Relaxed structures from a DFT study of the aqueous oxidation of the In-P bond of In(OH)2(H2O)-PH2 (a cluster model of InP) by H2O2; 3 further explicit waters, multistep oxidation

They can include metastable forms and fragments. Learned potentials proposed many of the starting structures.

An intermediate (14 H, 1 In, 8 O and 1 P atoms, singlet), relaxed in B3LYP-D4 in a continuum of water:
24
pbc="F F F"
O 1.642 2.012 -2.177
In 0.72 0.762 -0.819
O 1.433 -1.15 -1.948
O 0.343 2.682 0.491
P -1.732 0.05 -0.687
O -2.173 -0.266 0.754
O -1.275 1.712 2.395
O 0.402 -3.174 -0.562
O 0.035 -1.752 1.719
O 1.838 0.024 0.789
H 2.024 1.483 -2.893
H 1.07 -1.959 -1.477
H -0.279 2.425 1.231
H -0.106 3.387 -0.001
H -2.573 1.022 -1.278
H -1.967 -1.05 -1.543
H -1.679 0.977 1.864
H -2.018 2.277 2.656
H 1.022 -3.898 -0.388
H 1.085 -1.193 -2.853
H -0.807 -1.291 1.512
H 0.254 -2.735 0.319
H 0.736 -1.084 1.475
H 2.006 0.739 1.421

An intermediate (14 H, 1 In, 8 O and 1 P atoms, singlet), relaxed in B3LYP-D4 in a continuum of water:
24
pbc="F F F"
O 2.362 0.063 1.532
In -0.717 -0.778 -0.658
O -0.99 1.173 -2.117
O -1.831 -1.669 -2.158
P -1.501 1.147 0.906
O 1.364 -0.529 -0.888
O -0.601 -2.366 0.767
O 1.654 1.624 -2.399
O 0.211 -1.015 2.868
O -1.42 0.86 2.472
H 2.374 1.03 1.592
H -1.394 0.928 -2.964
H -0.071 1.485 -2.331
H -2.02 -2.584 -1.9
H -0.8 2.345 0.66
H -2.826 1.562 0.682
H 1.774 -1.343 -1.218
H -0.105 -1.628 2.128
H 1.681 0.808 -1.818
H 2.009 2.343 -1.854
H 1.045 -0.629 2.501
H -0.747 0.084 2.703
H 2.02 -0.135 0.613
H -1.471 -2.777 0.882

An intermediate (14 H, 1 In, 8 O and 1 P atoms, singlet), relaxed in B3LYP-D4 in a continuum of water:
24
pbc="F F F"
O 2.763 0.298 0.977
In -0.502 0.741 -1.063
O -2.328 -0.767 -0.997
O 0.574 -0.916 -1.751
P -0.872 1.448 1.367
O 1.61 1.792 -0.939
O -1.172 1.802 -2.702
O 1.277 -1.983 0.53
O -1.467 -2.055 1.196
O -1.476 0.411 2.315
H 2.521 0.666 1.841
H -2.11 -1.343 -0.207
H -3.169 -0.333 -0.782
H -0.029 -1.52 -2.21
H 0.359 1.945 1.854
H -1.634 2.641 1.354
H 2.116 1.704 -1.763
H -1.682 2.572 -2.406
H 2.262 -0.553 0.91
H -0.509 -2.167 1.002
H -1.497 -1.204 1.705
H 1.796 -2.794 0.418
H 2.121 1.28 -0.248
H 1.048 -1.663 -0.402

An intermediate (14 H, 1 In, 8 O and 1 P atoms, singlet), relaxed in B3LYP-D4 in a continuum of water:
24
pbc="F F F"
O -2.513 -2.254 -0.479
In -0.993 -0.887 -0.199
O 0.508 -2.647 -0.61
O -0.195 0.027 -1.907
P 0.238 -0.199 1.936
O 1.681 0.256 1.658
O -2.487 0.899 -0.031
O 2.863 -1.48 -0.073
O 1.343 1.857 -0.658
O -0.914 3.019 0.316
H -3.362 -1.846 -0.25
H 1.427 -2.293 -0.436
H -0.054 2.683 -0.057
H 0.322 -0.62 -2.411
H -0.487 0.8 2.625
H 0.208 -1.244 2.889
H 1.608 1.363 0.148
H -1.962 1.747 0.07
H 3.167 -0.979 -0.845
H 0.394 -3.401 -0.009
H 0.845 1.179 -1.196
H -3.022 1.011 -0.833
H 2.516 -0.797 0.559
H -1.132 3.806 -0.206
